First-principles data

a single Re adatom on suspended single-layer 1H-MoS2 in which one vertical S pair is replaced by O (at the relaxed adatom position) was studied in r²SCAN+rVV10 (remark: this method missed its lab check), where its perpendicular distance from the mid-plane of the sheet equals 1.72 angstrom.